{"compound": "KGeON", "space_group": "Pca21", "method": "HSE06 hybrid DFT", "calculated direct gap Eg^dir [eV]": 4.47, "calculated band gap with SOC [eV]": 4.47}
{"compound": "Mg4MnTe5", "space_group": "I-4", "method": "r²SCAN+rVV10", "remark": "the magnetic order is undecided", "net magnetic moment μ [Bohr magnetons per atom]": 0.50}
{"compound": "4H-barium manganite", "method": "r²SCAN+U", "formation enthalpy [eV atom⁻¹]": -2.53}
{"compound": "MnPtAl", "space_group": "P63/mmc", "system": "(0001) surface", "method": "r2SCAN meta-GGA", "WF [eV]": 3.79}